Computed values

HISS gives Al2CuZr2 [P4/mbm] (on the lattice of Zr2AuAl2) a calculated bandgap of 0.00 eV.

PBEsol gives ZrTiAg2Cu2In2 [P-4m2] an incompressibility of 126 GPa.

LDA gives AuTi2B2 [Cmmm] (remark: doubtful: it includes the strain energy of another functional's geometry) an enthalpy of formation of -0.82 eV atom⁻¹.

r²SCANh+SOC predicts that In4ZnMgO8 [F-43m] (-1.5% uniaxial strain along [111]) has a calculated direct band gap of 3.085 eV.

PBEsol predicts that AlGaLi2O4 [I-4] (remark: doubtful) has a hole effective mass m_h* harmonically averaged over directions of 3.272 m0.

N12 predicts that KRb3Cs2At6 [Cm] has an enthalpy of formation of -1.43 eV atom⁻¹.

PET-OMAD-S+D3(BJ) (machine-learned potential) predicts that TiLi2RbCsSe4 [P2] has an enthalpy of formation of -1.27 eV atom⁻¹.

r2SCAN gives Al3Pt4Ti [I4/mmm] (remark: without LO-TO splitting) a maximum zone-center phonon frequency (no LO-TO splitting) of 384 1/cm.

PET-MAD-S 1.6 (machine-learned potential) predicts that AgLaSb [P-6m2] has a Hill-averaged shear modulus G_H of 26.60 GPa, an isotropic Young's modulus in the Voigt–Reuss–Hill (VRH) scheme of 71.12 GPa, a Hill-averaged Poisson ratio of 0.337, a v_L (polycrystal) of 3.794 km/s, a transverse acoustic velocity v_T in polycrystalline form of 1.882 km/s and a θ_D^el of 209.2 K.

PBEsol predicts that Y3Sc2GaN6 [P4/mmm] (remark: without LO-TO splitting) has a maximum zone-center phonon frequency (no LO-TO splitting) of 676 1/cm.

r2SCAN predicts that beta-yttrium disilicate has an incompressibility of 149 GPa. As measured, Y2Si2O7 (γ, P21/c) has a bulk modulus of 112 GPa (ceramic).

optPBE-vdW predicts that Au2SrSi2 [I4/mmm] has a DOS within ~0.2 eV of E_F of 0.322 states/eV per atom.

MS2 predicts that Ga4InCuY [P4/mmm] has a DOS within ~0.2 eV of E_F of 0.393 states/eV per atom.

PBEsol gives Fe4Eu3LaC4 [I4mm] (remark: without LO-TO splitting) a maximum zone-center phonon frequency (no LO-TO splitting) of 586 1/cm.

PBEsol gives Ti3SnO8 [Immm] (remark: doubtful: the cell and its end members may not have kept one structure) a mixing energy relative to SnO2 and TiO2 in the P42/mnm structure of 28.56 meV per atom.

MACE-MPA-0 (machine-learned potential) gives Hf2TiRh3Ni2B [Amm2] a transverse acoustic velocity v_T in polycrystalline form of 2.470 km/s and a θ_D^el of 342.3 K.

r2SCAN predicts that In4NAs3 [Pmm2] (on the lattice of In4NP3) has a DOS within ~0.2 eV of E_F of 0.029 states/eV per atom.

AFQMC gives potassium dichloroiodate (KICl2) [R-3m] an atomization energy per atom of 2.406 eV atom⁻¹.

r²SCAN+rVV10 predicts that Al3Ni2Rh [P-3m1] has a c-axis resistivity scaling figure of merit (ρ_0λ) of 7.551 10⁻¹⁶ Ω m².

r2SCAN predicts that VRu2Ga [Fm-3m] has a DOS within ~0.2 eV of E_F of 0.139 states/eV per atom.

OFR2 predicts that aluminum phosphate (AlPO4) [Cmcm] has a calculated direct band gap of 5.322 eV.

PET-OMAD-S (machine-learned potential) gives Zn3HgCdS5 [Imm2] (remark: without LO-TO splitting) a maximum zone-center phonon frequency (no LO-TO splitting) of 316 1/cm.

PBEsol on HSE06 bands + spin-orbit coupling gives B4P3Sb [Amm2] (remark: doubtful) an isotropically averaged electron mobility μ_e at 300 K of 687.1 cm2/V·s, a μ_e along the stress axis at 300 K of 520.0 cm2/V·s, an average μ_e perpendicular to the stress direction at T = 300 K of 770.6 cm2/V·s, an orientation-averaged mobility of holes at 300 K of 2148 cm2/V·s, a hole mobility along the stress direction at 300 K of 3952 cm2/V·s and a mean hole mobility transverse to the applied stress at 300 K of 1246 cm2/V·s.

r2SCAN predicts that Si2TeS3 [C2] has a mean atomic volume of 25.7 Å3/atom.